1. thermal ALD cycle [CuCl]3/purge/O2/purge/H2/purge for Cu growth on Cu(111), doses: 10 Pa for 2 s then 100 Pa for 10 s then 100 Pa for 10 s, with 5 s purges: a mean-field microkinetic model on optB88-vdW//rev-vdW-DF2 (worse than guessing on published processes) (remark: this model missed its lab check; growth may be false or begin too cold, as the functionals may put it too far downhill; saturation is unsure, as dense layers rebuild the surface; no growth of Cu, with solid CuO favoured) net Cu growth per cycle (100 °C) 0.00 atoms/nm²